formula & space group & case & functional & remark & result \\
\hline
Ga5In2P7 & #8 & hafnium dopant on an indium site (site 2 of 2), 1 in 4 & r²SCAN+rVV10 & - & total spin moment m_s of the cell 0.918 μB; maximum spin magnetic moment on a single atom 0.301 μB \\
AsLiMnO5 & #2 & neutral lithium monovacancy, 32-atom cell & mBEEF & doubtful: a reported test of magnetic order or of stability may not show what is said of it & total spin moment m_s of the cell 1 μB \\
titanite-type CaGe2O5 & #15 & magnesium dopant on a germanium site (4-fold site), 25% Mg & WC & - & total spin moment m_s of the cell 2 μB; maximum spin magnetic moment on a single atom 0.354 μB \\
AlCu2GaS2Se2 & #5 & palladium dopant on a copper site (site 2 of 2), 1 in 10 & WC & - & total spin moment m_s of the cell 1 μB; maximum spin magnetic moment on a single atom 0.409 μB \\
Ba2GeP2 & #14 & boron dopant on a germanium site, 1 in 8 & optPBE-vdW & - & total spin moment m_s of the cell 0.998 μB; maximum spin magnetic moment on a single atom 0.108 μB \\
wolframite-type MgWO4 & P2/c & Co substituting for Mg, 1 in 8 & r²SCAN+rVV10 & - & total spin moment m_s of the cell 3 μB; maximum spin magnetic moment on a single atom 2.615 μB \\
S4SiTl4 & #9 & cadmium dopant on a thallium site (site 1 of 4), 6.25% Cd & r²SCAN & - & total spin moment m_s of the cell 1 μB; maximum spin magnetic moment on a single atom 0.184 μB \\
K2PbSeTe & P-1 & Au substituting for Pb, 1 in 6 & BEEF-vdW & - & total spin moment m_s of the cell 1.001 μB; maximum spin magnetic moment on a single atom 0.149 μB \\
KAlS2 & C2 & Pb substituting for Al (site 2 of 2), 1 in 8 & GGA-PBEsol & - & total spin moment m_s of the cell 1 μB; maximum spin magnetic moment on a single atom 0.215 μB \\
Mg5P4Sr & #164 & neutral phosphorus monovacancy (4-fold site), 40-atom cell & GGA-PBEsol & doubtful: the k-mesh, or the interpolation on it, may be too coarse & total spin moment m_s of the cell 0.000 μB; maximum spin magnetic moment on a single atom 0.000 μB \\
CuLiO4Sr2 & #123 & neutral copper monovacancy, 32-atom cell & PBEsol+SOC & doubtful: the moment doesn't fit the electron count, so bands are partly filled on this k-mesh & total spin moment m_s of the cell 2.778 μB; maximum spin magnetic moment on a single atom 0.408 μB; largest absolute orbital contribution to an atom's magnetic moment 0.008 μB \\
Cd5ZnS5Te & P3m1 & Ag substituting for Cd (site 3 of 5), 1 in 20 & BEEF-vdW & doubtful: the moment doesn't fit the electron count, so bands are partly filled on this k-mesh & total spin moment m_s of the cell 0.556 μB; maximum spin magnetic moment on a single atom 0.049 μB \\
Co3Ti5 & #123 & tungsten dopant on a titanium site (site 1 of 3), 1 in 20 & r²SCAN & doubtful & total spin moment m_s of the cell 10.19 μB \\
AlGa4In3Sb8 & #8 & neutral antimony antisite on the indium site (site 1 of 3), 48-atom cell & LAK & doubtful: the moment doesn't fit the electron count, so bands are partly filled on this k-mesh & total spin moment m_s of the cell 0.844 μB; maximum spin magnetic moment on a single atom 0.149 μB \\
α-GeSe & Pnma & Nb substituting for Ge, 6.25% Nb & r²SCAN+rVV10 & - & total spin moment m_s of the cell 3 μB; maximum spin magnetic moment on a single atom 1.835 μB \\
BaIn2O4 & Fd-3m & neutral Ba vacancy, 28-atom cell & TASK & - & total spin moment m_s of the cell 2 μB; maximum spin magnetic moment on a single atom 0.460 μB \\
alpha-N5P3 & #15 & selenium dopant on a nitrogen site (site 2 of 3), 1 in 20 & DFT-LDA & doubtful: the moment doesn't fit the electron count, so bands are partly filled on this k-mesh & total spin moment m_s of the cell 0.834 μB; maximum spin magnetic moment on a single atom 0.120 μB \\
stannite-type Cu2S4SnZn & - & beryllium dopant on a tin site, 1 in 4 & GGA-PBEsol & doubtful: the moment doesn't fit the electron count, so bands are partly filled on this k-mesh & total spin moment m_s of the cell 0.520 μB; maximum spin magnetic moment on a single atom 0.032 μB \\
ordered Ga0.75Al0.25P & #156 & nickel dopant on an aluminum site (site 1 of 2), 1 in 6 & GGA-PBEsol & doubtful: the moment doesn't fit the electron count, so bands are partly filled on this k-mesh & total spin moment m_s of the cell 0.750 μB; maximum spin magnetic moment on a single atom 0.328 μB \\
21R-CSi & - & sulfur dopant on a carbon site (site 6 of 7), 4.76% S & DFT-LDA & doubtful & total spin moment m_s of the cell 0.250 μB; maximum spin magnetic moment on a single atom 0.077 μB \\
Ba2LaO6Ru & #2 & rubidium dopant on a barium site, 1 in 6 & GGA-PBEsol & not the ground state & total spin moment m_s of the cell 8 μB \\
CaCs2F6Mn & #225 & oxygen dopant on a fluorine site, 1 in 18 & vdW-DF2 & - & total spin moment m_s of the cell 14 μB; maximum spin magnetic moment on a single atom 4.550 μB \\
Mg2SSe2Zn & #36 & copper dopant on a zinc site, 1 in 8 & r²SCAN & - & total spin moment m_s of the cell 1 μB; maximum spin magnetic moment on a single atom 0.429 μB \\
γ-InSe & R3m & Ta substituting for In (site 2 of 2), 1 in 14 & DFT-LDA & - & total spin moment m_s of the cell 1.998 μB; maximum spin magnetic moment on a single atom 0.980 μB \\